Simulation summary

| Crystal | System | Method | Remark | Result |
|---|---|---|---|---|
| the reaction Ru(cymene)(chd)* → Ru(cymene)* + chd* on Ru(0001) precovered with 3.8 NH per nm² | 1.59 nm² cell, chd: 1,3-cyclohexadiene, cymene: p-cymene | harmonic transition-state theory on RPBE//rev-vdW-DF2 | the path may rise further; only an estimate, as no saddle converged; may be too fast, as any rise to the separated fragments isn't counted; the reactant is unbound in this method, so this means little | log10 of the forward rate constant in s⁻¹ (200 °C) -9.2; log10 of the forward rate constant in s⁻¹ (300 °C) -5.4; log10 of the forward rate constant in s⁻¹ (400 °C) -2.7 |
| CH* → C* + H* on Ir(100) | - | harmonic transition-state theory on optB88-vdW//rev-vdW-DF2 | the same calculation in rev-vdW-DF2 missed its lab check on barriers | log10 of the forward rate constant in s⁻¹ (200 °C) 2.9; log10 of the forward rate constant in s⁻¹ (300 °C) 4.8; log10 of the forward rate constant in s⁻¹ (400 °C) 6.1; log10 of the backward rate constant in s⁻¹ (300 °C, per site at unit coverages) 4.9 |
| the reaction Mo(EtCp)* + H* → Mo* + EtCpH* on Mo(110) | EtCpH: 1-ethylcyclopentadiene | harmonic transition-state theory on r2SCAN+rVV10//rev-vdW-DF2 | the same calculation in rev-vdW-DF2 missed its lab check on barriers; an adsorbate's ring lies on the surface, and has nearly left its metal; the saddle is only one stage's, and another may be higher; DFT didn't follow the whole path | log10 of the forward rate constant in s⁻¹ (200 °C, per site at unit coverages) -9.7; log10 of the forward rate constant in s⁻¹ (300 °C, per site at unit coverages) -5.8; log10 of the forward rate constant in s⁻¹ (400 °C, per site at unit coverages) -3.0 |
| H<sub>2</sub>O<sub>2</sub>(ads) → OOH(ads) + H(ads) on Rh(111) with 1.3 nm⁻² of preadsorbed hexafluoroacetylacetonate | 1.57 nm² cell, hfac: hexafluoroacetylacetonate | harmonic transition-state theory on optB88-vdW//rev-vdW-DF2 | the same calculation in rev-vdW-DF2 missed its lab check on clean surfaces' barriers; an adsorbed state may be short-lived; only an estimate, as no saddle converged; may be too fast, as any rise to the separated fragments isn't counted; a reactant or product has no intact minimum | log10 of the forward rate constant in s⁻¹ (200 °C) 3.6; log10 of the forward rate constant in s⁻¹ (300 °C) 5.0; log10 of the forward rate constant in s⁻¹ (400 °C) 6.1 |